tetragonal CaZnSbF (P4/nmm, no. 129) / r2SCAN / rms displacement at 298 K (Ca, c): 0.131 Å / rms displacement at 298 K (Ca, perpendicular to c): 0.114 Å / rms displacement at 298 K (Zn, c): 0.146 Å / rms displacement at 298 K (Zn, perpendicular to c): 0.126 Å / rms displacement at 298 K (Sb, c): 0.117 Å / rms displacement at 298 K (Sb, perpendicular to c): 0.115 Å
SrZnMn(PO4)2 (P-1) / r²SCAN+U / rms displacement at 298 K (Sr, a): 0.109 Å / rms displacement at 298 K (Sr, b): 0.090 Å / rms displacement at 298 K (Sr, c): 0.091 Å / rms displacement at 298 K (Zn, a): 0.081 Å / rms displacement at 298 K (Zn, b): 0.110 Å / rms displacement at 298 K (Zn, c): 0.099 Å